Relaxed structures from a DFT study of these cases:
- H2 adsorbed on a full inhibitor layer of 1-octanethiol (bound by OctSH + OH* → C8H17S* + H2O; 4.5 per nm²) on amorphous Al2O3 with 7.2 OH per nm²
- the reaction C8H17S* + H2 → OctSH + H* at a full inhibitor layer of 1-octanethiol (bound by OctSH + OH* → C8H17S* + H2O; 4.5 per nm²) on amorphous Al2O3 with 7.2 OH per nm²

They can include metastable forms and reference structures, such as a clean host or a free molecule. Learned potentials proposed many of the starting structures, and made any amorphous part.

A slab (Al36C40H96O56S5), relaxed in r2SCAN+rVV10 with the first 52 atoms held:
233
Lattice="10.3634 0 0 -0.0736 10.699 0 0 0 37.5" pbc="T T F"
H 0.559 4.656 6
H 9.607 0.713 6.199
H 5.632 10.403 6.731
O 0.467 5.129 6.829
O 9.748 10.666 6.761
H 9.216 6.821 7.071
O 5.081 10.394 7.52
H 5.85 3.325 7.611
H 1.074 0.032 7.696
O 8.667 6.339 7.703
O 9.895 2.857 7.856
O 7.309 9.059 7.923
O 7.394 1.112 8.008
O 5.21 2.731 8.013
O 2.407 3.369 8.13
Al 9.449 4.684 8.081
Al 1.776 5.05 8.104
O 2.843 6.349 8.106
Al 8.641 10.293 8.097
O 1.708 0.529 8.281
Al 1.059 2.227 8.485
Al 5.694 1.061 8.626
O 7.882 4.029 8.639
O 9.609 8.793 8.656
Al 8.473 2.212 8.85
Al 5.698 9.097 8.78
Al 8.071 7.672 8.858
O 3.776 9.044 9.201
Al 3.864 3.176 9.336
O 0.419 4.942 9.326
O 9.387 0.712 9.424
Al 3.141 7.388 9.432
O 4.031 1.361 9.509
O 6.329 7.542 9.528
Al 2.936 10.63 9.5
O 5.972 10.427 9.972
Al 6.879 4.149 10.114
O 0.801 2.328 10.245
O 5.134 4.168 10.174
Al 10.305 8.272 10.16
O 1.593 7.613 10.329
O 9.011 7.104 10.36
O 7.605 2.534 10.503
O 2.728 4.054 10.619
Al 0.226 0.58 10.739
O 4.096 6.629 10.674
Al 0.954 4.024 10.782
O 1.936 10.629 10.955
O 7.274 5.504 11.122
Al 5.875 6.843 11.183
O 9.971 9.604 11.252
Al 4.009 4.947 11.604
Al 8.894 5.904 11.684
Al 5.877 10.144 11.65
O 10.051 4.529 11.908
Al 8.066 1.871 12.088
Al 1.995 7.25 12.07
O 9.744 1.271 12.222
O 6.394 8.499 12.167
O 6.855 0.664 12.535
O 2.47 5.629 12.591
O 5.242 5.976 12.634
O 4.429 10.577 12.647
O 0.352 7.459 12.735
Al 2.575 10.439 12.666
O 4.508 3.618 12.794
Al 10.105 9.12 12.905
O 2.819 8.551 12.984
O 7.73 3.207 13.186
O 2.372 1.44 13.381
O 8.624 5.916 13.433
O 0.925 10.218 13.525
Al 0.43 1.239 13.727
Al 6.088 3.502 13.745
Al 9.5 4.309 13.806
Al 3.595 2.567 13.865
Al 7.049 8.553 13.889
O 8.815 8.565 13.94
Al 5.637 0.416 14.015
O 0.144 2.902 14.243
Al 2.179 5.345 14.316
Al 5.197 6.213 14.353
Al 9.737 6.942 14.442
O 5.232 2.046 14.481
O 0.487 5.513 14.604
Al 2.972 8.25 14.738
O 6.857 10.151 14.744
O 2.781 3.769 14.933
O 6.108 4.798 14.945
O 3.462 6.529 14.89
O 6.11 7.537 14.869
O 9.577 0.824 15.087
O 8.714 4.043 15.526
S 3.977 10.071 15.638
H 2.2 3.37 15.651
Al 9.596 2.526 15.842
Al 8.197 10.605 15.808
O 8.634 6.678 15.946
S 0.976 8.308 15.865
Al 7.527 5.241 16.02
H 8.361 7.543 16.333
H 1.137 6.141 16.87
H 5.064 8.298 16.86
O 8.438 9.231 16.853
H 4.812 2.67 17.079
C 4.821 9.33 17.11
S 7.66 1.677 17.168
H 4.08 2.54 17.153
H 5.768 9.864 17.2
S 1.022 2.401 17.251
C 1.278 7.148 17.263
H 9.294 9.222 17.291
H 2.321 7.255 17.573
H 0.63 4.671 17.987
S 6.422 5.213 17.957
H 9.666 7.387 18.068
H 2.921 9.577 18.099
C 0.332 7.401 18.43
C 3.974 9.485 18.371
C 0.899 3.748 18.496
H 3.038 3.915 18.485
H 7.191 7.457 18.5
H 4.513 0.871 18.567
H 0.601 9.555 18.613
H 7.906 10.612 18.739
C 8.213 0.977 18.784
H 9.301 1.084 18.842
H 4.065 8.571 18.971
H 0.404 6.542 19.103
C 7.081 6.521 19.057
H 0.088 3.502 19.183
C 2.233 3.861 19.224
C 0.603 8.658 19.248
C 4.392 10.684 19.209
H 8.066 6.234 19.435
H 2.394 5.981 19.592
H 5.413 10.514 19.572
H 6.481 1.867 19.682
H 1.613 8.599 19.668
H 2.39 2.929 19.775
H 8.178 3.669 19.813
H 5.102 6.866 19.788
H 2.545 0.513 20.006
C 7.508 1.625 19.964
H 8.958 8.958 19.966
C 2.389 5.049 20.17
C 6.101 6.698 20.206
C 3.545 0.27 20.387
C 9.963 8.822 20.382
H 4.229 2.293 20.639
C 8.154 2.865 20.559
H 3.392 4.986 20.61
H 6.541 8.771 20.594
H 0.015 0.218 20.761
H 7.436 0.869 20.756
H 9.191 2.646 20.846
H 6.031 5.757 20.765
H 0.36 5.321 20.895
H 9.922 7.888 20.959
H 3.353 10.064 20.999
C 6.446 7.833 21.158
C 4.051 1.408 21.264
C 1.369 5.165 21.298
C 10.289 9.974 21.324
H 6.346 3.573 21.464
H 7.425 7.658 21.62
H 5.031 1.144 21.679
H 1.816 7.234 21.676
H 0.943 9.846 21.716
C 7.362 3.307 21.782
H 4.41 8.147 21.751
H 1.323 4.219 21.853
H 8.084 5.332 21.921
H 2.113 1.999 22.002
H 8.294 10.211 22.098
C 5.384 7.996 22.235
C 1.722 6.302 22.251
C 3.112 1.779 22.403
H 7.244 2.445 22.454
H 3.687 3.841 22.543
C 9.313 10.092 22.486
C 7.959 4.457 22.573
H 5.782 10.07 22.647
H 2.72 6.115 22.672
H 5.292 7.058 22.797
H 9.737 1.48 22.857
H 8.966 4.189 22.917
H 10.103 6.733 22.982
H 2.981 0.916 23.069
H 9.305 9.15 23.051
C 3.611 2.973 23.208
C 5.637 9.138 23.208
C 9.701 0.546 23.432
H 6.069 5.035 23.416
C 0.735 6.52 23.39
H 4.633 2.773 23.552
H 3.56 9.465 23.629
H 1.257 8.574 23.735
H 0.342 0.41 23.849
C 7.088 4.826 23.767
H 6.573 8.964 23.754
H 7.705 6.875 23.891
H 0.63 5.594 23.968
H 1.689 3.464 24.084
H 7.678 0.839 24.16
C 4.49 9.31 24.191
C 1.163 7.65 24.319
C 2.725 3.309 24.399
H 7 3.954 24.43
H 4.875 0.689 24.639
C 8.684 0.679 24.558
C 7.602 6.015 24.563
H 2.167 7.434 24.699
H 4.348 8.373 24.743
H 3.058 4.217 24.906
H 8.61 5.796 24.927
H 2.726 2.497 25.13
H 9.573 8.119 25.146
H 8.919 1.515 25.22
C 4.668 10.447 25.185
H 8.579 10.469 25.165
H 5.686 6.601 25.388
C 0.219 7.883 25.491
H 2.627 0.012 25.584
C 6.7 6.382 25.732
H 5.592 10.292 25.754
H 0.149 6.994 26.122
H 0.56 8.71 26.117
C 3.485 10.561 26.138
H 7.067 7.262 26.266
H 6.634 5.56 26.449
H 3.372 9.648 26.727
H 3.671 0.697 26.831

A slab (Al36C40H96O56S5), relaxed in r2SCAN+rVV10 with the first 52 atoms held:
233
Lattice="10.3634 0 0 -0.0736 10.699 0 0 0 37.5" pbc="T T F"
H 0.559 4.656 6
H 9.607 0.713 6.199
H 5.632 10.403 6.731
O 0.467 5.129 6.829
O 9.748 10.666 6.761
H 9.216 6.821 7.071
O 5.081 10.394 7.52
H 5.85 3.325 7.611
H 1.074 0.032 7.696
O 8.667 6.339 7.703
O 9.895 2.857 7.856
O 7.309 9.059 7.923
O 7.394 1.112 8.008
O 5.21 2.731 8.013
O 2.407 3.369 8.13
Al 9.449 4.684 8.081
Al 1.776 5.05 8.104
O 2.843 6.349 8.106
Al 8.641 10.293 8.097
O 1.708 0.529 8.281
Al 1.059 2.227 8.485
Al 5.694 1.061 8.626
O 7.882 4.029 8.639
O 9.609 8.793 8.656
Al 8.473 2.212 8.85
Al 5.698 9.097 8.78
Al 8.071 7.672 8.858
O 3.776 9.044 9.201
Al 3.864 3.176 9.336
O 0.419 4.942 9.326
O 9.387 0.712 9.424
Al 3.141 7.388 9.432
O 4.031 1.361 9.509
O 6.329 7.542 9.528
Al 2.936 10.63 9.5
O 5.972 10.427 9.972
Al 6.879 4.149 10.114
O 0.801 2.328 10.245
O 5.134 4.168 10.174
Al 10.305 8.272 10.16
O 1.593 7.613 10.329
O 9.011 7.104 10.36
O 7.605 2.534 10.503
O 2.728 4.054 10.619
Al 0.226 0.58 10.739
O 4.096 6.629 10.674
Al 0.954 4.024 10.782
O 1.936 10.629 10.955
O 7.274 5.504 11.122
Al 5.875 6.843 11.183
O 9.971 9.604 11.252
Al 4.009 4.947 11.604
Al 8.894 5.905 11.684
Al 5.875 10.149 11.652
O 10.047 4.528 11.905
Al 8.066 1.871 12.088
Al 1.996 7.248 12.069
O 9.743 1.271 12.22
O 6.396 8.505 12.166
O 6.852 0.668 12.54
O 2.469 5.625 12.591
O 5.241 5.974 12.632
O 0.353 7.457 12.736
Al 2.574 10.44 12.666
O 4.428 10.581 12.651
O 4.518 3.61 12.79
Al 10.109 9.119 12.905
O 2.819 8.551 12.981
O 7.731 3.21 13.185
O 2.37 1.443 13.376
O 8.62 5.917 13.433
O 0.927 10.22 13.527
Al 0.43 1.243 13.724
Al 6.09 3.498 13.75
Al 9.481 4.304 13.802
Al 3.597 2.565 13.859
Al 7.054 8.56 13.888
O 8.819 8.564 13.94
Al 5.637 0.416 14.022
O 0.138 2.909 14.236
Al 2.175 5.337 14.317
Al 5.198 6.212 14.351
Al 9.737 6.939 14.443
O 5.228 2.046 14.499
O 0.483 5.509 14.607
Al 2.976 8.247 14.733
O 6.866 10.159 14.751
O 2.785 3.763 14.931
O 6.105 4.797 14.944
O 3.462 6.525 14.886
O 6.119 7.535 14.857
O 9.573 0.83 15.077
O 8.695 4.033 15.531
H 2.196 3.316 15.62
S 3.998 10.051 15.647
Al 9.61 2.529 15.844
Al 8.209 10.607 15.815
S 0.987 8.299 15.87
Al 7.515 5.251 16.027
O 8.639 6.674 15.951
H 8.371 7.54 16.341
H 5.063 8.224 16.809
O 8.471 9.223 16.842
H 1.1 6.126 16.855
S 1.128 2.249 17.134
C 4.888 9.267 17.067
H 5.867 9.746 17.102
S 7.731 1.663 17.236
C 1.315 7.12 17.249
H 9.354 9.193 17.223
H 2.379 7.172 17.499
H 1.223 4.531 17.91
S 6.301 5.341 17.921
H 9.53 5.054 18.078
H 8.902 4.677 18.209
H 9.762 7.373 18.179
H 3.062 9.526 18.172
H 3.437 3.351 18.401
C 1.297 3.56 18.398
C 4.132 9.454 18.374
H 4.587 0.87 18.53
C 0.452 7.394 18.472
H 7.007 7.587 18.514
H 0.72 9.549 18.599
H 8.076 10.562 18.744
C 8.389 0.924 18.796
H 9.478 1.029 18.784
C 6.996 6.622 19.033
H 4.278 8.556 18.988
H 0.461 3.474 19.091
C 2.623 3.452 19.127
H 0.582 6.542 19.151
C 4.589 10.672 19.159
H 8.03 6.371 19.287
C 0.761 8.665 19.251
H 2.944 5.563 19.367
H 5.653 10.552 19.394
H 1.789 8.616 19.623
H 2.621 2.54 19.73
H 6.716 1.769 19.831
H 8.376 3.602 19.839
C 7.765 1.546 20.034
C 2.895 4.67 20.005
H 5.105 6.844 20.032
H 9.155 8.978 20.071
H 2.826 0.385 20.184
C 6.158 6.71 20.302
C 3.872 0.18 20.443
H 3.897 4.573 20.439
C 10.182 8.846 20.433
C 8.428 2.798 20.581
H 4.54 2.208 20.706
H 0.881 5.057 20.728
H 6.592 8.788 20.675
H 0.235 0.249 20.771
H 7.771 0.782 20.822
H 9.492 2.606 20.779
H 6.209 5.752 20.834
H 10.174 7.919 21.024
H 3.786 9.945 21.024
C 1.891 4.909 21.13
C 6.589 7.84 21.232
C 4.411 1.305 21.317
H 2.328 7.004 21.336
C 0.203 10.007 21.339
H 6.69 3.48 21.634
H 7.624 7.68 21.56
H 1.249 9.891 21.647
H 5.414 1.046 21.672
H 1.831 4.015 21.765
C 7.737 3.245 21.862
H 8.423 5.286 21.855
C 2.283 6.112 21.978
H 4.648 8.13 22.102
H 2.501 1.826 22.162
H 3.306 5.964 22.348
H 8.643 10.247 22.281
C 5.679 7.98 22.445
C 3.525 1.632 22.509
H 7.707 2.4 22.565
H 4.073 3.702 22.645
C 8.382 4.435 22.55
C 9.691 10.119 22.578
H 9.425 4.199 22.8
H 0.348 6.594 22.81
H 6.155 10.046 22.806
H 10.17 1.5 22.941
H 5.67 7.035 23.005
H 9.728 9.17 23.13
H 3.454 0.756 23.168
C 1.368 6.394 23.161
C 4.02 2.831 23.309
H 1.9 8.463 23.377
C 6.062 9.117 23.384
C 10.17 0.558 23.505
H 5.049 2.648 23.641
H 6.583 5.044 23.556
H 0.842 0.405 23.833
C 7.632 4.843 23.811
H 1.3 5.497 23.79
H 8.273 6.89 23.796
H 7.054 8.928 23.812
C 1.869 7.561 24.002
H 4.063 9.501 24.063
H 2.101 3.307 24.196
H 2.907 7.362 24.288
H 8.222 0.864 24.408
C 3.138 3.148 24.507
H 7.612 3.995 24.509
C 8.228 6.057 24.508
C 5.052 9.325 24.502
C 9.256 0.685 24.715
H 9.264 5.839 24.783
H 5.544 0.701 24.864
H 3.472 4.046 25.031
H 0.007 8.066 25.005
H 4.956 8.4 25.085
H 3.14 2.323 25.224
C 1.046 7.833 25.253
H 9.191 10.466 25.31
H 9.557 1.508 25.367
C 5.389 10.472 25.443
H 6.405 6.696 25.488
C 7.445 6.479 25.743
H 1.451 8.675 25.819
H 1.036 6.962 25.913
H 6.376 10.302 25.887
H 3.428 0.099 26.115
H 7.868 7.375 26.204
H 7.441 5.686 26.494
C 4.349 10.639 26.542
H 4.646 0.789 27.191
H 4.295 9.744 27.168

A slab (Al36C40H94O56S5), relaxed in r2SCAN+rVV10 with the first 52 atoms held:
231
Lattice="10.3634 0 0 -0.0736 10.699 0 0 0 37.5" pbc="T T F"
H 0.559 4.656 6
H 9.607 0.713 6.199
H 5.632 10.403 6.731
O 0.467 5.129 6.829
O 9.748 10.666 6.761
H 9.216 6.821 7.071
O 5.081 10.394 7.52
H 5.85 3.325 7.611
H 1.074 0.032 7.696
O 8.667 6.339 7.703
O 9.895 2.857 7.856
O 7.309 9.059 7.923
O 7.394 1.112 8.008
O 5.21 2.731 8.013
O 2.407 3.369 8.13
Al 9.449 4.684 8.081
Al 1.776 5.05 8.104
O 2.843 6.349 8.106
Al 8.641 10.293 8.097
O 1.708 0.529 8.281
Al 1.059 2.227 8.485
Al 5.694 1.061 8.626
O 7.882 4.029 8.639
O 9.609 8.793 8.656
Al 8.473 2.212 8.85
Al 5.698 9.097 8.78
Al 8.071 7.672 8.858
O 3.776 9.044 9.201
Al 3.864 3.176 9.336
O 0.419 4.942 9.326
O 9.387 0.712 9.424
Al 3.141 7.388 9.432
O 4.031 1.361 9.509
O 6.329 7.542 9.528
Al 2.936 10.63 9.5
O 5.972 10.427 9.972
Al 6.879 4.149 10.114
O 0.801 2.328 10.245
O 5.134 4.168 10.174
Al 10.305 8.272 10.16
O 1.593 7.613 10.329
O 9.011 7.104 10.36
O 7.605 2.534 10.503
O 2.728 4.054 10.619
Al 0.226 0.58 10.739
O 4.096 6.629 10.674
Al 0.954 4.024 10.782
O 1.936 10.629 10.955
O 7.274 5.504 11.122
Al 5.875 6.843 11.183
O 9.971 9.604 11.252
Al 4.009 4.947 11.604
Al 8.894 5.905 11.684
Al 5.875 10.148 11.652
O 10.05 4.53 11.907
Al 8.064 1.873 12.089
Al 1.994 7.248 12.069
O 9.742 1.27 12.22
O 6.393 8.502 12.167
O 6.851 0.669 12.538
O 2.47 5.627 12.592
O 5.243 5.976 12.634
O 4.428 10.582 12.649
O 0.351 7.459 12.734
Al 2.575 10.441 12.665
O 4.51 3.617 12.799
Al 10.105 9.12 12.905
O 2.82 8.551 12.977
O 7.726 3.208 13.189
O 2.369 1.443 13.377
O 8.624 5.918 13.433
O 0.927 10.218 13.522
Al 0.43 1.239 13.722
Al 6.087 3.503 13.754
Al 9.5 4.312 13.804
Al 3.593 2.567 13.867
Al 7.047 8.555 13.889
O 8.814 8.566 13.94
Al 5.636 0.42 14.019
O 0.139 2.902 14.234
Al 2.18 5.342 14.319
Al 5.2 6.214 14.354
Al 9.737 6.943 14.443
O 5.225 2.049 14.498
O 0.488 5.514 14.605
Al 2.974 8.25 14.728
O 6.858 10.153 14.743
O 2.781 3.765 14.941
O 3.464 6.528 14.889
O 6.108 7.541 14.87
O 6.111 4.802 14.95
O 9.575 0.82 15.076
O 8.717 4.044 15.526
H 2.19 3.35 15.644
S 3.978 10.069 15.63
Al 9.591 2.521 15.832
Al 8.2 10.602 15.806
O 8.634 6.679 15.948
S 0.979 8.315 15.853
Al 7.531 5.239 16.029
H 8.365 7.545 16.336
H 1.166 6.151 16.858
H 4.971 8.261 16.881
O 8.44 9.228 16.852
C 4.81 9.317 17.101
S 7.662 1.671 17.165
S 1.034 2.355 17.213
C 1.303 7.159 17.249
H 5.798 9.778 17.154
H 9.291 9.221 17.3
H 2.348 7.274 17.548
H 0.736 4.651 17.904
S 6.458 5.2 17.987
H 9.699 7.377 18.077
H 2.941 9.576 18.131
H 4.384 0.995 18.409
C 0.975 3.727 18.428
H 3.12 3.802 18.396
C 0.37 7.406 18.426
H 7.15 7.49 18.439
C 4.006 9.559 18.37
H 0.629 9.563 18.576
C 8.267 0.998 18.774
H 9.356 1.099 18.794
H 7.951 10.635 18.76
C 7.07 6.575 19.033
H 4.165 8.709 19.045
C 4.466 0.14 19.093
H 0.163 3.527 19.129
C 2.318 3.802 19.142
H 0.464 6.553 19.104
C 0.643 8.675 19.224
H 5.523 0.068 19.371
H 8.066 6.333 19.417
H 2.517 5.927 19.464
H 1.66 8.625 19.63
H 6.573 1.93 19.698
H 2.437 2.88 19.717
H 8.299 3.706 19.755
H 5.09 6.911 19.777
H 2.596 0.614 20.038
C 7.602 1.676 19.961
H 9.012 8.995 19.974
C 2.515 5.005 20.06
C 6.098 6.772 20.185
C 3.629 0.397 20.339
C 10.025 8.857 20.372
C 8.273 2.92 20.52
H 3.525 4.938 20.481
H 6.505 8.867 20.498
H 4.318 2.422 20.576
H 0.098 0.255 20.712
H 7.538 0.935 20.768
H 9.31 2.695 20.803
H 0.5 5.304 20.819
H 6.052 5.851 20.778
H 3.507 10.18 20.944
H 9.989 7.931 20.962
C 6.447 7.944 21.093
C 4.169 1.531 21.199
C 1.517 5.153 21.205
C 0.018 10.02 21.289
H 6.479 3.665 21.417
H 1.972 7.231 21.529
H 7.445 7.798 21.524
H 5.166 1.263 21.566
C 7.495 3.401 21.736
H 1.045 9.89 21.654
H 1.479 4.221 21.783
H 8.224 5.428 21.821
H 4.435 8.277 21.765
H 2.267 2.108 22.036
C 1.891 6.31 22.125
H 8.411 10.28 22.113
C 5.428 8.125 22.208
C 3.285 1.889 22.385
H 7.375 2.558 22.433
H 3.887 3.945 22.505
C 8.1 4.569 22.494
H 2.898 6.132 22.526
C 9.439 10.161 22.475
H 5.87 10.198 22.583
H 9.888 1.552 22.801
H 9.109 4.306 22.84
H 5.353 7.193 22.783
H 10.293 6.771 22.896
H 3.19 1.021 23.05
H 9.442 9.228 23.054
C 3.822 3.078 23.173
C 5.736 9.273 23.159
H 6.22 5.189 23.329
C 0.932 6.552 23.283
C 9.86 0.628 23.392
H 4.852 2.868 23.485
H 1.48 8.604 23.596
C 7.236 4.969 23.684
H 6.694 9.089 23.663
H 3.691 9.658 23.681
H 0.512 0.491 23.784
H 7.897 7.008 23.781
H 0.831 5.633 23.874
H 1.938 3.605 24.108
H 7.859 0.934 24.17
C 1.396 7.685 24.189
C 4.642 9.473 24.195
C 2.979 3.427 24.391
H 7.134 4.108 24.358
C 8.876 0.785 24.543
C 7.768 6.159 24.464
H 2.411 7.462 24.537
H 5.114 0.84 24.638
H 8.768 5.924 24.843
H 4.499 8.538 24.751
H 3.349 4.325 24.892
H 2.986 2.611 25.118
H 9.84 8.186 25.074
H 9.127 1.637 25.178
C 4.906 10.598 25.185
H 8.79 10.59 25.173
H 5.858 6.804 25.255
C 0.492 7.934 25.388
C 6.861 6.564 25.617
H 2.901 0.237 25.695
H 5.853 10.41 25.704
H 0.428 7.047 26.023
H 0.865 8.757 26.002
H 7.243 7.439 26.147
C 3.852 0.042 26.198
H 6.762 5.751 26.341
H 3.659 9.823 26.779
H 4.033 0.86 26.898

A slab (Al36C32H78O56S4), relaxed in r2SCAN+rVV10 with the first 52 atoms held:
206
Lattice="10.3634 0 0 -0.0736 10.699 0 0 0 37.5" pbc="T T F"
H 0.559 4.656 6
H 9.607 0.713 6.199
H 5.632 10.403 6.731
O 0.467 5.129 6.829
O 9.748 10.666 6.761
H 9.216 6.821 7.071
O 5.081 10.394 7.52
H 5.85 3.325 7.611
H 1.074 0.032 7.696
O 8.667 6.339 7.703
O 9.895 2.857 7.856
O 7.309 9.059 7.923
O 7.394 1.112 8.008
O 5.21 2.731 8.013
O 2.407 3.369 8.13
Al 9.449 4.684 8.081
Al 1.776 5.05 8.104
O 2.843 6.349 8.106
Al 8.641 10.293 8.097
O 1.708 0.529 8.281
Al 1.059 2.227 8.485
Al 5.694 1.061 8.626
O 7.882 4.029 8.639
O 9.609 8.793 8.656
Al 8.473 2.212 8.85
Al 5.698 9.097 8.78
Al 8.071 7.672 8.858
O 3.776 9.044 9.201
Al 3.864 3.176 9.336
O 0.419 4.942 9.326
O 9.387 0.712 9.424
Al 3.141 7.388 9.432
O 4.031 1.361 9.509
O 6.329 7.542 9.528
Al 2.936 10.63 9.5
O 5.972 10.427 9.972
Al 6.879 4.149 10.114
O 0.801 2.328 10.245
O 5.134 4.168 10.174
Al 10.305 8.272 10.16
O 1.593 7.613 10.329
O 9.011 7.104 10.36
O 7.605 2.534 10.503
O 2.728 4.054 10.619
Al 0.226 0.58 10.739
O 4.096 6.629 10.674
Al 0.954 4.024 10.782
O 1.936 10.629 10.955
O 7.274 5.504 11.122
Al 5.875 6.843 11.183
O 9.971 9.604 11.252
Al 4.009 4.947 11.604
Al 8.893 5.903 11.679
Al 5.874 10.147 11.653
O 10.05 4.529 11.905
Al 8.058 1.874 12.093
Al 1.995 7.253 12.073
O 9.737 1.269 12.219
O 6.391 8.5 12.166
O 6.848 0.665 12.543
O 2.474 5.631 12.592
O 5.245 5.973 12.63
O 0.352 7.466 12.737
Al 2.573 10.438 12.669
O 4.426 10.577 12.651
O 4.506 3.622 12.806
Al 10.103 9.125 12.905
O 2.817 8.55 12.997
O 7.716 3.207 13.193
O 2.367 1.441 13.377
O 8.625 5.922 13.423
O 0.925 10.219 13.53
Al 0.423 1.237 13.722
Al 6.082 3.506 13.77
Al 9.506 4.32 13.802
Al 3.589 2.565 13.866
Al 7.047 8.554 13.889
O 8.812 8.575 13.937
Al 5.63 0.415 14.024
O 0.139 2.902 14.229
Al 2.181 5.341 14.316
Al 5.197 6.213 14.344
Al 9.737 6.949 14.432
O 5.218 2.046 14.5
O 0.489 5.515 14.59
Al 2.965 8.246 14.753
O 6.851 10.147 14.751
O 2.773 3.761 14.942
O 3.464 6.522 14.896
O 6.102 7.539 14.865
O 6.096 4.808 14.968
O 9.554 0.824 15.07
O 8.726 4.056 15.516
H 2.171 3.34 15.628
S 3.976 10.066 15.659
Al 9.576 2.524 15.817
Al 8.191 10.6 15.818
O 8.639 6.692 15.916
S 0.97 8.284 15.887
Al 7.535 5.242 16.041
H 8.379 7.538 16.343
H 1.022 6.089 16.832
H 5.174 8.304 16.777
O 8.444 9.259 16.895
S 7.594 1.707 17.106
C 4.896 9.312 17.076
S 1.011 2.294 17.201
H 5.822 9.881 17.154
C 1.227 7.071 17.256
H 9.3 9.254 17.332
H 6.943 5.304 17.512
H 2.278 7.114 17.553
H 0.845 4.574 17.987
H 9.635 7.305 18.121
H 3.031 9.34 18.157
C 0.314 7.331 18.449
C 4.101 9.388 18.372
H 4.393 0.824 18.515
C 0.988 3.611 18.473
H 3.129 3.561 18.546
H 0.642 9.475 18.555
C 8.105 1.217 18.809
H 7.878 0.155 18.915
H 9.187 1.346 18.886
H 7.974 3.924 18.952
H 4.342 8.506 18.981
H 0.131 3.44 19.125
H 0.42 6.479 19.13
C 0.601 8.607 19.229
C 4.414 10.646 19.169
C 2.293 3.583 19.254
H 5.465 10.602 19.478
H 6.285 2.03 19.562
H 2.537 5.694 19.624
H 1.6 8.54 19.676
C 7.344 2.053 19.826
H 2.338 2.643 19.813
C 7.788 3.504 19.947
H 7.292 6.277 19.883
H 8.942 8.953 19.874
H 5.811 4.313 20.045
H 2.58 0.347 20.062
C 2.476 4.763 20.205
C 9.939 8.866 20.325
C 3.602 0.124 20.393
H 0.077 0.27 20.451
H 8.732 3.559 20.504
C 6.73 4.347 20.645
H 3.447 4.662 20.703
H 7.424 1.567 20.806
H 4.241 2.145 20.769
H 0.411 5.033 20.789
C 7.13 5.799 20.857
H 6.487 8.57 20.939
H 3.467 9.875 20.944
H 9.888 7.996 20.993
C 10.243 10.119 21.136
H 5.126 6.543 21.152
C 4.088 1.218 21.335
C 1.39 4.906 21.265
H 8.092 5.837 21.383
H 6.482 3.891 21.614
H 1.734 6.999 21.607
H 0.847 10.003 21.641
H 5.075 0.946 21.729
C 6.098 6.582 21.66
H 8.193 10.48 21.664
H 1.323 3.977 21.847
C 6.491 8.033 21.896
H 2.137 1.712 22.086
H 9.605 1.875 22.129
C 1.631 6.082 22.203
H 7.528 8.065 22.25
C 9.171 10.456 22.161
C 3.134 1.49 22.489
H 5.951 6.086 22.63
H 4.545 8.704 22.588
H 2.59 5.952 22.721
H 9.917 6.319 22.7
H 3.708 3.54 22.766
C 9.481 1.081 22.876
C 5.592 8.742 22.899
H 9.103 9.653 22.905
H 5.868 9.792 23.021
H 3.016 0.58 23.093
C 0.517 6.273 23.224
H 7.401 1.536 23.29
H 0.065 1.031 23.424
C 3.581 2.642 23.381
H 0.736 8.398 23.408
C 8.349 1.442 23.828
H 4.571 2.417 23.794
H 0.462 5.393 23.876
H 5.658 8.265 23.881
H 1.609 3.162 24.119
C 0.676 7.528 24.072
H 8.535 2.389 24.339
C 2.603 2.929 24.512
H 8.219 0.669 24.59
H 1.633 7.487 24.606
H 8.935 7.735 24.551
H 2.925 3.775 25.122
C 9.9 7.715 25.065
H 2.499 2.064 25.171
H 10 8.646 25.625
H 9.871 6.894 25.785

A molecule (C8H18S), relaxed in r2SCAN+rVV10:
27
C8H18S
C -0.562 2.2 4.158
C 0.236 1.914 2.893
C -0.471 0.947 1.952
C 0.325 0.643 0.69
C -0.374 -0.332 -0.248
C 0.44 -0.647 -1.497
C -0.258 -1.628 -2.433
C 0.584 -1.944 -3.658
S -0.324 -3.115 -4.723
H -1.532 2.64 3.918
H -0.037 2.892 4.818
H -0.748 1.28 4.718
H 0.435 2.851 2.362
H 1.215 1.502 3.16
H -1.45 1.359 1.676
H -0.677 0.011 2.484
H 1.304 0.235 0.97
H 0.53 1.578 0.155
H -1.347 0.079 -0.542
H -0.586 -1.263 0.29
H 0.652 0.283 -2.037
H 1.412 -1.057 -1.201
H -0.48 -2.556 -1.896
H -1.221 -1.214 -2.75
H 1.532 -2.393 -3.359
H 0.791 -1.032 -4.221
H 0.612 -3.235 -5.677
